First-principles data

[r2SCAN+rVV10] CaPdSn [P31m], Ag substituting for Pd (next to 6 Ca and 3 Sn), 1 in 9: average DOS within approximately ±0.4 eV of the Fermi level = 0.464 states/eV per atom
[HSE12] Nb4Se7S [P3m1]: average DOS within approximately ±0.4 eV of the Fermi level = 0.424 states/eV per atom
[r2SCAN meta-GGA] Ta₇BiGa₄C₄ [P3̄m1, No. 164], dopants far apart: average DOS within approximately ±0.4 eV of the Fermi level = 0.377 states/eV per atom
[r2SCAN+SOC] C54 titanium disilicide [Fddd, No. 70], substitutional Bi impurity at the Ti site (BiTi), 1/12 substitution: average DOS within approximately ±0.4 eV of the Fermi level = 0.373 states/eV per atom
[r2SCAN+SOC] Sc₂NbSi₂ [P4/mbm, No. 127]: average DOS within approximately ±0.4 eV of the Fermi level = 0.756 states/eV per atom
[r2SCAN+rVV10] MnPd2Au [P4/mmm]: average DOS within approximately ±0.4 eV of the Fermi level = 0.418 states/eV per atom, spin polarisation near the Fermi level = -8.09 %, largest on-site spin moment = 4.310 Bohr magnetons
[DFT-LDA] keithconnite (Pd₂₀Te₇): average DOS within approximately ±0.4 eV of the Fermi level = 0.461 states/eV per atom
[r2SCAN meta-GGA] Ti₈Al₄CN₃ [P3̄m1, No. 164]: average DOS within approximately ±0.4 eV of the Fermi level = 0.418 states/eV per atom
[r2SCAN meta-GGA] MnFe₃Se₄ [P4̄2m, No. 111], substitutional In impurity at the Mn site (InMn), 1/4 substitution: average DOS within approximately ±0.4 eV of the Fermi level = 0.415 states/eV per atom, spin polarisation near the Fermi level = -13.06 %, net spin magnetisation per cell = 1.995 Bohr magnetons, largest on-site spin moment = 3.756 Bohr magnetons
[r2SCAN+SOC] LaScTiIr₂ [I4̄m2, No. 119]: average DOS within approximately ±0.4 eV of the Fermi level = 0.817 states/eV per atom
[r2SCAN meta-GGA] HfTiCu₃ [P4/nmm, No. 129], substitutional Sc impurity at the Hf site (ScHf), 1/8 substitution: average DOS within approximately ±0.4 eV of the Fermi level = 0.445 states/eV per atom
[rev-vdW-DF2] SrCu [P6₃/mmc, No. 194], substitutional Zn impurity at the Cu site (ZnCu) (site 2 of 2), 1/16 substitution (remark: doubtful): average DOS within approximately ±0.4 eV of the Fermi level = 0.623 states/eV per atom
[DFT-LDA] Ta₅Nb₇ [Cmmm, No. 65]: average DOS within approximately ±0.4 eV of the Fermi level = 1.391 states/eV per atom
[GGA-PBEsol] CaBSi [P6̄m2, No. 187], substitutional C impurity at the B site (CB), 25% C doping: average DOS within approximately ±0.4 eV of the Fermi level = 0.325 states/eV per atom
[r2SCAN meta-GGA] MgLa₂Co₂ [P4/mbm, No. 127], substitutional Rh impurity at the Co site (RhCo), 1/12 substitution: average DOS within approximately ±0.4 eV of the Fermi level = 0.937 states/eV per atom, spin polarisation near the Fermi level = -33.84 %, net spin magnetisation per cell = 9.385 Bohr magnetons, largest on-site spin moment = 1.644 Bohr magnetons
[DFT-LDA] CaMg₈Al₄ [C2/m, No. 12], neutral interstitial Ca (Caᵢ), supercell size: 26 atoms: average DOS within approximately ±0.4 eV of the Fermi level = 0.418 states/eV per atom
[HSE06 hybrid DFT] Au₂CuIn₂Sn [P4̄m2, No. 115], substitutional Al impurity at the In site (AlIn) (4-fold site), 1/8 substitution: average DOS within approximately ±0.4 eV of the Fermi level = 0.311 states/eV per atom
[OFR2] Ta₃Mo₂ [I4/mmm, No. 139], substitutional Pb impurity at the Mo site (PbMo), 1/10 substitution: average DOS within approximately ±0.4 eV of the Fermi level = 0.722 states/eV per atom
[HISS] Cu10Sn3 [P63/m], Sb substituting for Sn, 1 in 6: average DOS within approximately ±0.4 eV of the Fermi level = 0.158 states/eV per atom
[HSE06 hybrid DFT] Sr₂PtPd₃Ga₄ [P4̄m2, No. 115], neutral vacant Pd site (VPd) (4-fold site), supercell size: 30 atoms: average DOS within approximately ±0.4 eV of the Fermi level = 0.399 states/eV per atom
[r2SCAN meta-GGA] Hf₅CuPb₃ [P6₃/mcm, No. 193], substitutional Ta impurity at the Hf site (TaHf) (8-fold site), 10% Ta doping: average DOS within approximately ±0.4 eV of the Fermi level = 0.652 states/eV per atom
[GGA-PBEsol] Zr4FeNi [I422], Co substituting for Ni, 1 in 4: average DOS within approximately ±0.4 eV of the Fermi level = 1.180 states/eV per atom
[PBEsol+SOC] Pt₂InS₃ [P3̄m1, No. 164]: average DOS within approximately ±0.4 eV of the Fermi level = 0.310 states/eV per atom
[HISS] Hf3Zr3IrSb2 [P31m], Mo substituting for Zr, 1 in 9: average DOS within approximately ±0.4 eV of the Fermi level = 0.428 states/eV per atom
[GGA-PBEsol] Ti₄BTe₂ [I4/m, No. 87], neutral interstitial B (Bᵢ), supercell size: 28 atoms: average DOS within approximately ±0.4 eV of the Fermi level = 0.709 states/eV per atom
[GGA-PBEsol] SrZn₃Ga₉ [P1̄, No. 2], neutral H in an interstitial position (Hᵢ), supercell size: 26 atoms: average DOS within approximately ±0.4 eV of the Fermi level = 0.327 states/eV per atom
[BEEF-vdW] Mg₂Pt₅Sb [Pbam, No. 55]: average DOS within approximately ±0.4 eV of the Fermi level = 0.366 states/eV per atom
[GGA-PBEsol] TiF, Cl substituting for F in a sheet, 1 in 18: average DOS within approximately ±0.4 eV of the Fermi level = 0.400 states/eV per atom
[r2SCAN+D3(BJ)-ATM] CuIn2S2Se2 [C2], Br substituting for Se, 1 in 10: average DOS within approximately ±0.4 eV of the Fermi level = 0.591 states/eV per atom
[r2SCAN+D3(BJ)] Zr₂Ti₂VN₅ [R3̄m, No. 166], neutral vacant Ti site (Va_Ti), supercell size: 40 atoms: average DOS within approximately ±0.4 eV of the Fermi level = 0.384 states/eV per atom
[HSE06 hybrid DFT] SnGe₃ [R3̄m, No. 166]: average DOS within approximately ±0.4 eV of the Fermi level = 0.042 states/eV per atom
[MS-PBEl] BaRhIrSn2 [P4/nmm]: average DOS within approximately ±0.4 eV of the Fermi level = 0.659 states/eV per atom